Calculated properties

With r²SCAN+rVV10, we obtain for the reaction Zr(acnac)* + 3 F* → Zr vacancy + ZrF3(acnac)(g) (acnac = 4-iminopent-2-en-2-olate) at a top Zr atom (originally bonded to 6 F) on (100) crystal plane of beta-phase ZrF4, as a surface (1.54 nm² supercell) (remark: not checked against measurements) a desorption energy of the etch product of 4.30 eV.
With r²SCAN on HSE06 geometries, we obtain for N on O's site next to Si on Hf's site in HfZrO4 [Pc] (polar orthorhombic phase, Hf and Zr in alternate (001) planes, charge +2, spin 1/2, on the O site with 2 Hf and 2 Zr at a mean 2.19 Å, about C1 symmetry, nucleus: O with 1 N at 1.36 Å, 1 Zr at 2.15 Å and 1 Hf at 2.24 Å, 1.36 Å from the atom with the most spin) (remark: in a test radical the isotropic part was over 25% off the all-electron value) an isotropic ¹⁷O hyperfine coupling a of -34.5 MHz and an axial ¹⁷O hyperfine coupling b (A∥ = a + 2b) of -35.8 MHz.
Experiment gives LiF (Fm-3m) a = 4.02 Å. With r2SCAN, we obtain for LiF (lithium fluoride) [No. 225] a lattice constant a of 3.989 Å.
With harmonic transition-state theory on RPBE//rev-vdW-DF2, we obtain for the reaction Mo((CH3)3CN)2(N(CH3)2)2* → Mo((CH3)3CN)2(CH3NCH2)(N(CH3)2)* + H* on Mo(321) precovered with 9.0 NH per nm² (1.67 nm² cell) (remark: the layer rearranges into a higher form than its reference, and a lower one may exist; it may split as it lands; the search may have missed a lower arrangement of the layer; may be too fast, as any rise to the separated fragments isn't counted; the reactant is unbound in this method, so this means little) a log10 of the forward rate constant in s⁻¹ (200 °C) of 10.4, a log10 of the forward rate constant in s⁻¹ (300 °C) of 11.1 and a log10 of the forward rate constant in s⁻¹ (400 °C) of 11.7.
Calculations on a P interstitial in zinc-blende indium phosphide (M_tot = 1 μ_B at q = 0, M_tot = 0 μ_B at q = -1) with HISS (remark: such values missed their lab check) yield a relaxation energy (charge 0, from the geometry of charge -1) of 0.38 eV, a Huang Rhys factor (charge 0, from the geometry of charge -1) of 39, an effective phonon energy (charge 0, along the 0/-1 configuration coordinate) of 9 meV, a relaxation energy (charge -1, from the geometry of charge 0) of 0.36 eV, a Huang Rhys factor (charge -1, from the geometry of charge 0) of 26 and an effective phonon energy (charge -1, along the 0/-1 configuration coordinate) of 13 meV.
Calculations on the aqueous cleavage of the Si-N bond of Si(OH)3-NHSiH3 (a cluster model of silicon nitride) by acid hydrolysis with H3O⁺ (2 further explicit waters, etchant at 1 mol/L, associative path) with DLPNO-CCSD(T)/CBS//B3LYP-D4 plus ωB97M-V/SMD solvation (remark: this method missed its lab check) yield a Gibbs energy of the reactant complex relative to the separated reactants (25 °C) of 13.2 kJ/mol, a Gibbs energy of the first transition state relative to the separated reactants (Si-O forms, 25 °C) of 23.4 kJ/mol, a Gibbs energy of the intermediate relative to the separated reactants (adduct, 25 °C) of 5.1 kJ/mol, a Gibbs energy of the second transition state relative to the separated reactants (Si-N breaks and H transfer, 25 °C) of 38.3 kJ/mol and a Gibbs energy of the product complex relative to the separated reactants (25 °C) of -46.4 kJ/mol.
With DD-PBE0 + transition-state theory with r²SCAN prefactors, we obtain for an O vacancy in amorphous Ga-Zn oxide (Ga:Zn = 2:1) (mean over sites) (remark: a learned potential made the glass; not checked against measurements; in r2SCAN it would probably ionise first at most sites; a larger cell would probably lower r2SCAN's barrier at some sites) a log10 of the lowest-barrier hop's rate per second (charge 0, the vacancy moves, at 100 °C) of -13.0 and a log10 of the lowest-barrier hop's rate per second (charge 0, the vacancy moves, at 400 °C) of -1.1.
With B3LYP-D4/C-PCM, we obtain for intermediate IM2 in the Ge-Si bond-breaking reaction of NH2O⁻(aq) with the SiGe model cluster Ge(OH)3-SiH3 (3 further explicit waters, etchant at 1 mol/L, associative path; at this point: with the bond broken and a new group on the center) a Ge-Si distance (bond to the leaving group) of 4.191 Å.
With r2SCAN, we obtain for an O atom (bonded to 3 Ga; 3.63 Å from the defect) at an O vacancy with one H 2.5 Å away (charge -1; as H on metal; the missing O was bonded to 3 Ga; the metals nearest to the vacant site are Ga at 1.1 Å, Ga at 1.6 Å, Ga at 2.5 Å, Ga at 3.1 Å and Ga at 3.4 Å) in amorphous Ga2O3 (remark: such values missed their lab check; a learned potential made the glass; metals trap two of the electrons) a quadrupole coupling C_Q of ¹⁷O of 4.25 MHz and a field-gradient asymmetry η of 0.52.
Calculations on a complex of a Zn substitutional on Al and a vacancy on the Al sublattice in alpha-alumina [No. 167] (charge -1, spin 3/2, about C1 symmetry, nucleus: O with 4 Al at 1.86 to 2.07 Å, 4.86 Å from the atom with the most spin) with r²SCAN on HSE06 geometries (remark: the ground state is unsure) yield a quadrupole coupling eQVzz/h of ¹⁷O of 3.27 MHz and a net spin on the atom (in its Voronoi cell) of 0.144 electrons.
Calculations on a Pd substitutional on Mg in rock-salt magnesium oxide (charge +1, spin 1/2, about D4h symmetry, nucleus: Pd with 6 O at 2.05 to 2.21 Å, part of the defect and with the most spin) with r²SCAN on HSE06 geometries (remark: transition-metal guests' couplings missed their lab check; the orbital term is left out, and may be large) yield an axial ¹⁰⁵Pd hyperfine coupling b (A∥ = a + 2b) of -34.1 MHz.
Calculations on the vapor-phase reaction CpRu(CO)2Et + GeH4 ⟶ CpRu(CO)2H + GeH3CH2CH3 with transition-state theory with Eckart tunneling on ωB97M-V//ωB97X-D3(BJ) (remark: not checked against measurements; part of the path wasn't followed, so the barrier may be higher) yield a log10 of the rate constant in cm³ molecule⁻¹ s⁻¹ (100 °C, high-pressure limit) of -41.2, a log10 of the rate constant in cm³ molecule⁻¹ s⁻¹ (200 °C, high-pressure limit) of -35.3, a log10 of the rate constant in cm³ molecule⁻¹ s⁻¹ (300 °C, high-pressure limit) of -31.4 and a log10 of the rate constant in cm³ molecule⁻¹ s⁻¹ (400 °C, high-pressure limit) of -28.7.
With HSE06 on r²SCAN geometries, we obtain for an In atom (bonded to 5 O at 2.05 to 2.19 Å) in a-InZnO (In:Zn = 2:1) (defect-free, melt-quenched sample 7) (remark: such values missed their lab check, which had only other elements; a learned potential made the glass; the sign means little, as η is near 1) a quadrupole coupling C_Q of ¹¹⁵In of 204 MHz.
With binary-encounter-Bethe (BEB) theory on G0W0 levels//ωB97X-D3(BJ), we obtain for gaseous InH(NH2)2 (name: diamidohydridoindium) (remark: not checked against measurements) a total electron-impact ionization cross section at 70 eV of 10.7 Å², a total electron-impact ionization cross section at 100 eV of 10.5 Å², a total electron-impact ionization cross section at 200 eV of 8.65 Å², a total electron-impact ionization cross section at 500 eV of 5.28 Å² and a total electron-impact ionization cross section at 1000 eV of 3.26 Å².
Calculations on the intermediate in the aqueous cleavage of the Si-O bond of SiF2-O in the ring SiF2O(SiH2O) (a cluster model of strained SiO2) by water (helped by H3PO4) (3 further explicit waters, etchant at 1 mol/L, associative path; at this point: adduct) with ωB97M-V/SMD//B3LYP-D4 yield a Si-O Wiberg bond order (bond to the leaving group) of 0.48, an intrinsic atomic orbital charge on the central Si of 1.98 e and an intrinsic atomic orbital charge on the leaving O of -1.01 e.
Calculations on the reaction of SiI(CH3)3 with HI to form SiI2(CH3)2 and CH4 in the gas phase with CCSD(T)//ωB97X-D3(BJ) yield a reaction enthalpy at 298 K of -82.2 kJ/mol.
Calculations on Ge on Si's site next to interstitial H in β-Si3N4 [P63/m] (net spin 1 μB at charge 0 and 0 μB at charge -1) with HSE06 + one-dimensional multiphonon theory (remark: it has rearranged away from the named sites; one charge is never the lowest (negative U); such values missed their lab check badly, and real capture can be far faster) yield a direct multiphonon capture cross-section at 300 K (electron capture at charge 0) of 3.9e-24 cm², a direct multiphonon capture cross-section at 450 K (electron capture at charge 0) of 4.7e-23 cm², a direct multiphonon capture coefficient at 300 K (electron capture at charge 0) of 5.5e-17 cm³/s and an activation energy of the capture cross-section near 300 K (electron capture at charge 0) of 0.13 eV.
Calculations on InAs (F-43m) with a substitutional tin concentration of 1.1×10²¹ cm⁻³ (6.25% of the arsenic sublattice) (ordered neutral dopants, undoped-host lattice (r2SCAN+rVV10), site sym. -43m) with r2SCAN (remark: not checked against measurements) yield a mean nearest-neighbor distance of Sn of 2.729 Å, a displacement of Sn from the lattice site of 0.00 Å and a mean nearest-neighbor distance of the replaced atom in the undoped host of 2.634 Å.
Calculations on a complex of a N substitutional on O and a Si substitutional on Ga in InGaZnO4 (IGZO) [No. 10] (no cation disorder, O site with first shell of 2 Ga + 2 Zn at mean distance 2.03 Å, net spin moment 1 μB in charge state +3 and 0 μB in charge state +2) with HSE06 + one-dimensional multiphonon theory (remark: the pair isn't bound at some charges; the repulsion is overstated; such values missed their lab check badly, and real capture can be far faster) yield a direct multiphonon capture cross-section at 300 K (hole capture at charge +2) of 4.1e-23 cm², a direct multiphonon capture cross-section at 450 K (hole capture at charge +2) of 1.2e-21 cm², a direct multiphonon capture coefficient at 300 K (hole capture at charge +2) of 3.4e-16 cm³/s and an activation energy of the capture cross-section near 300 K (hole capture at charge +2) of 0.24 eV.
Calculations on a Bi substitutional on Y in bixbyite yttrium oxide (6-fold O-coordinated Y site, mean distance 2.28 Å, total magnetic moment 1 μB for q = -1 and 0 μB for q = -2, metastable configuration for q = -2) with r2SCAN (remark: one charge is never the lowest (negative U); such values missed their lab check) yield a relaxation energy (charge -1, from the geometry of charge -2) of 1.20 eV, a Huang Rhys factor (charge -1, from the geometry of charge -2) of 72, an effective phonon energy (charge -1, along the -1/-2 configuration coordinate) of 13 meV, a relaxation energy (charge -2, from the geometry of charge -1) of 1.20 eV, a Huang Rhys factor (charge -2, from the geometry of charge -1) of 64 and an effective phonon energy (charge -2, along the -1/-2 configuration coordinate) of 15 meV.
With HSE06 on r²SCAN geometries, we obtain for a Ga atom (bonded to 4 O; 2.43 Å from the defect) at an O vacancy holding two H (charge +2; as one H on metal and a hydroxyl; the missing O was bonded to 1 In, 2 Ga and 1 Zn; nearest metals Ga at 1.8 Å, Ga at 2.3 Å, In at 2.4 Å, Zn at 2.8 Å and Ga at 3.4 Å) in non-crystalline In–Ga–Zn oxide with [In]:[Ga]:[Zn] = 2:3:1 (remark: such values missed their lab check; a learned potential made the glass) a quadrupole coupling C_Q of ⁷¹Ga of 16.8 MHz.
With HSE06, we obtain for a complex of a Sc substitutional on Hf and a Cu interstitial in m-hafnium oxide (charge -1, spin 1/2, about C1 symmetry, nucleus: O with 1 Cu at 1.94 Å, 2 Hf at 2.09 to 2.13 Å and 1 Sc at 2.14 Å, 1.94 Å from the atom with the most spin) (remark: this charge is never the stable one) a principal ¹⁷O hyperfine value (smallest in size) of -13.3 MHz, a principal ¹⁷O hyperfine value (middle in size) of -13.7 MHz, a principal ¹⁷O hyperfine value (largest in size) of -47.0 MHz and a core-polarization part of the isotropic ¹⁷O hyperfine coupling of 8.98 MHz.
With r2SCAN, we obtain for a complex of a Sn substitutional on Zn and a H interstitial in wurtzite zinc oxide [No. 186] (minimum-energy configuration at every charge state) (remark: not checked against measurements) a lowest principal value of the elastic dipole (positive if it expands the crystal) (charge +1, Fermi level at the valence band top) of 11.7 eV, a middle principal value of the elastic dipole (positive if it expands the crystal) (charge +1, Fermi level at the valence band top) of 13.0 eV and a highest principal value of the elastic dipole (positive if it expands the crystal) (charge +1, Fermi level at the valence band top) of 17.5 eV.
Calculations on one adsorbed Zn atom on an Rh(111) substrate with transition-state theory on PBEsol (remark: the same calculation in r2SCAN+rVV10 missed its lab check on barriers; only a scale, as the barrier is under 3 kT) yield a rate per path of hopping in the easiest direction (250 °C) of 1.6e+11 s⁻¹ and a rate per path of hopping in the easiest direction (400 °C) of 2.8e+11 s⁻¹.